Calculated properties

Within HSE06, iridium on the zinc site in wurtzite ZnO (P63mc) (charge +1, spin 1, about Cs symmetry, nucleus: Zn with 4 O at 1.96 to 1.99 Å, 3.19 Å from the atom with the most spin, mean of 2 alike) is found to have a quadrupole coupling constant of ⁶⁷Zn of 8.07 MHz, an asymmetry parameter η of 0.25, a local spin population from Voronoi analysis of 0.009 electrons, a s-projected spin magnetization within the atom's PAW sphere of -0.001 electrons, a local p-channel spin population (PAW-sphere projection) of -0.001 electrons and a N_d↑ − N_d↓ in the atom's PAW sphere of 0.005 electrons.